{"compound": "(110)-oriented Ca5Ag4Zn surface", "space_group": "P4/mmm", "system": "10.3 Å film", "method": "DFT-HSE06", "mean density of states in a window of roughly ±0.2 eV centred on EF [states/eV per atom]": 0.658}
{"compound": "Mg5Bi", "space_group": "P-62m", "system": "(10-10) surface, 19.2 Å film", "method": "DFT-r2SCAN", "mean density of states in a window of roughly ±0.2 eV centred on EF [states/eV per atom]": 0.463}
{"compound": "NbMo2Al8", "system": "(100)-oriented film, about 14 Å thick (on the ordered crystal's own axes), with Cu for the outermost Al", "method": "DFT-PBEsol", "mean density of states in a window of roughly ±0.2 eV centred on EF [states/eV per atom]": 0.454}
{"compound": "(010)-oriented BaCu2Ga5 surface", "space_group": "Immm", "system": "10.6 Å film", "method": "DFT-r2SCAN", "mean density of states in a window of roughly ±0.2 eV centred on EF [states/eV per atom]": 0.311}